Simulation summary

We ran DFT (r2SCAN) on Cs2Pt3O8 (C2/m) and found that its mean Cs Bader volume is 35.9 Å3, its mean Pt Bader volume is 12.9 Å3 and its mean O Bader volume is 13.8 Å3.

We ran DFT (r2SCAN) on La2Rh3CuSi4 (P-4m2) and found that its 3d orbital population per Cu atom (occupied states) is 9.7, its occupied Cu 3d band center relative to the Fermi level is -3.51 eV, its 3p orbital population per Si atom (occupied states) is 2.8 and its occupied Si 3p band center relative to the Fermi level is -3.32 eV.

When PuTlSbO6 (No. 8) is calculated with DFT (r2SCAN), the shortest Pu–O distance is 1.90 Å, the shortest Sb–O distance is 1.94 Å and the shortest Tl–O distance is 2.82 Å.

We ran r²SCAN+U on WMnO4 (No. 14) and found that its electric field gradient Vzz at Mn is 5.28 ×10²¹ V/m², its ηQ(Mn) is 0.55, its Mn quadrupolar coupling magnitude is 42.1 MHz, its highest zero-field quadrupole resonance frequency of the Mn nuclei is 12.0 MHz, its electric field gradient Vzz at W is -46.8 ×10²¹ V/m² and its ηQ(W) is 0.27.